Simulation summary

| compound | symmetry | functional | V/N [Å3/atom] |
|---|---|---|---|
| YIn3Cl6 | P21 | r2SCAN+rVV10 | 29.6 |
| Fe2ThB2 | I4/mmm, #139 | PBE | 13.0 |
| HgPd2Sb2 | P6_3/mmc, #194 | r2SCAN+rVV10 | 21.6 |
| Pd5FeMn2As | I-4m2, #119 | r2SCAN | 15.3 |